First-principles data

[vdW-DF2] monoclinic K3Rb3H4F2 [C2]: directional harmonic mean hole mass ⟨1/mh*⟩⁻¹ = 1.592 m₀
[DFT-PBEsol] CuV2O6 [P-1] (remark: doubtful): directional harmonic mean hole mass ⟨1/mh*⟩⁻¹ = 3.850 m₀
[DFT-PBEsol] tetragonal YScAl2N4 [I-4m2]: directional harmonic mean hole mass ⟨1/mh*⟩⁻¹ = 0.435 m₀
[BEEF-vdW] CdF2 [Pnma], +1% biaxial strain in the (010) plane (remark: doubtful): directional harmonic mean hole mass ⟨1/mh*⟩⁻¹ = 5.872 m₀
[OFR2] monoclinic Pb2Sn2S3Te [Cm] (remark: doubtful: the gap is so narrow that the bands may be inverted): directional harmonic mean hole mass ⟨1/mh*⟩⁻¹ = 0.118 m₀
[DFT-PBEsol] trigonal Ca3Mg6BiSb2As3 [P31m]: directional harmonic mean hole mass ⟨1/mh*⟩⁻¹ = 0.238 m₀
[DFT-PBEsol] A-type promethium oxide (remark: 4f levels left out): directional harmonic mean hole mass ⟨1/mh*⟩⁻¹ = 0.944 m₀
[DFT-r2SCAN] tetragonal CdZnGeSe4 [I-4] (remark: doubtful): directional harmonic mean hole mass ⟨1/mh*⟩⁻¹ = 0.349 m₀
[DFT-r2SCAN] rhombohedral Mg3Pb5S8 [R3m], on the lattice of Mg3Cd5S8: directional harmonic mean hole mass ⟨1/mh*⟩⁻¹ = 0.697 m₀
[mBEEF] monoclinic C6H2F4O2 [P21/c], at 1.5 GPa (remark: doubtful): directional harmonic mean hole mass ⟨1/mh*⟩⁻¹ = 6.393 m₀
[r2SCAN+rVV10] orthorhombic indium oxide (In2O3) [Cmc21], +1.5% biaxial strain in the (001) plane (remark: doubtful): directional harmonic mean hole mass ⟨1/mh*⟩⁻¹ = 2.097 m₀
[DFT-PBEsol] rhombohedral CsKInBi [R3m]: directional harmonic mean hole mass ⟨1/mh*⟩⁻¹ = 0.630 m₀, GH = 4.90 GPa, Hill-averaged Young's modulus = 12.69 GPa, elastic tensor component C11 = 15.83 GPa, elastic tensor component C12 = 9.62 GPa
[DFT-r2SCAN] monoclinic InAl3As2P2 [Pm]: directional harmonic mean hole mass ⟨1/mh*⟩⁻¹ = 0.295 m₀
[r2SCAN+rVV10] ZnAl2Se4 [R-3m]: directional harmonic mean hole mass ⟨1/mh*⟩⁻¹ = 0.682 m₀
[BLYP] rhombohedral KNaBa2Br6 [R3] (remark: doubtful): directional harmonic mean hole mass ⟨1/mh*⟩⁻¹ = 1.797 m₀
[HLE16] trigonal Hf4ZrS6Se4 [P3m1], at 2 GPa: directional harmonic mean hole mass ⟨1/mh*⟩⁻¹ = 0.400 m₀